Simulation summary

* Fe1 O5 Ti1 V1 (space group Cm): GGA-PBEsol ΔEf -2.29 eV per atom
* ZrSiO4 (zirconium orthosilicate) (space group I-4m2): GGA-PBE ΔEf -2.86 eV per atom; vs experiment: ZrSiO4 (phase not stated): formation enthalpy = -3.493 eV/atom (298 K)
* Fe1 Ru1 (space group Pm-3m): LAK (remark: doubtful: it includes the strain energy of another functional's geometry) energy difference ΔE with respect to the Cmmm phase -44.50 meV/atom
* B2 AlIr (space group Pm-3m): GGA-PBEsol compression modulus 248 GPa
* SiO2 (silicon dioxide) (space group P6222), +1.5% equibiaxial strain in (10-10): GGA-PBEsol lattice constant c 5.646 Å, crystallographic density Dx 2.371 g/cm3, mean nearest-neighbor separation 1.622 Å, minimum distance from O to its nearest neighbors 1.620 Å, first-shell O bond distance (max.) 1.626 Å, lattice strain perpendicular to the (10-10) planes -1.572 %; vs experiment: unstrained SiO2 (β-quartz, P6222): a = 5, c = 5.5 Å, density = 2.533 g/cm³
* Ge1 Pd6 Si2 (space group P-6), +1.5% equibiaxial strain in (0001): GGA-PBE volume per atom 14.8 Å^3/atom
* ZrSi2N4 (space group Pm), -3.6% uniaxial strain along [010]: AM05 calculated minimum vertical band gap 1.855 eV
* Sn2SSe2Te (space group P3m1): rVV10 mean density of states in a window of roughly ±0.2 eV centred on EF 0.555 states/eV per atom
* Ga1 In1 Sc2 Se6 (space group R3): DFT-LDA ΔEf -1.08 eV per atom
* Na1 O5 Si1 V1 (space group C2/c): r²SCAN magnetic moment per atom 0.00 μB per atom
* B2 rubidium bromide, uniaxial strain ∥ [110]: +2.25%: PW91 electron effective mass 0.32 m0
* γ′-TiNi3: SevenNet-0 (machine-learned potential) (remark: without LO-TO splitting) highest-frequency Γ mode without LO–TO splitting 254 cm-1
* Al1 Cu1 (space group R-3m): GGA-PBE mean density of states in a window of roughly ±0.2 eV centred on EF 0.316 states/eV per atom, direction-averaged Drude plasma frequency 7.417 eV, ħω_p,ab 7.465 eV, c-axis unscreened plasma energy 7.321 eV, directionally averaged resistivity–mean free path product 9.186 10⁻¹⁶ Ω m², ρλ perpendicular to the c-axis 9.063 10⁻¹⁶ Ω m²
* Ag1 Nb1 (space group Pmma), in the NbRh lattice: GGA-PBEsol calculated band gap 0.00 eV
* Ga1 In1 Se2 (space group P-6m2): PBE0@PBE calculated minimum vertical band gap 1.740 eV
* Al1 Ga2 Gd1 O6 (space group R3), in the InGa2AlO6 lattice: GGA-PBEsol magnetic moment per atom 0.70 μB per atom